Crystal & System & Functional & Remark & Result \\
\hline
amorphous HfO₂ film surface with an areal OH density of 6.7/nm² & reaction O-H* + InMe3 → O-InMe2* + CH4 (InMe3 = trimethylindium) at a full inhibitor layer of (dimethylamino)trimethylsilane (bound by SiMe3(NMe2) + H* → SiC3H9* + C2H7N; 2.5 per nm²), 1.19 nm² slab cell, gas phase at 10 Pa & transition-state theory on r²SCAN+rVV10 & not checked against measurements; one patch of a glass that a learned potential made; with estimated vibrations & Arrhenius activation energy of the reaction from the adsorbed state (250 °C) 0.51 eV; log10 of the prefactor of the reaction from the adsorbed state in s⁻¹ (250 °C) 13.2; log10 of the rate constant of the reaction from the adsorbed state in s⁻¹ (250 °C) 8.3; log10 of the reverse rate constant in s⁻¹ (250 °C) 2.0; log10 of the reaction probability per collision (250 °C) -5.6 \\
W(110) (clean surface) & reaction HfCl4 → HfCl3* + Cl* at a full inhibitor layer of trimethylamine (bound by NMe3 → C3H8N* + ½ H2; 3.4 per nm²), 1.48 nm² slab cell, gas phase at 10 Pa & transition-state theory on rev-vdW-DF2//r²SCAN+rVV10 & not checked against measurements; from a constrained structure, not a true saddle; the inhibitors move aside, over an unknown barrier; the top may be a constrained point on the way into the layer; with estimated vibrations & Arrhenius activation energy of the reaction from the adsorbed state (250 °C) 0.32 eV; log10 of the forward rate per site in s⁻¹, ignoring the reverse reaction (250 °C) -0.9 \\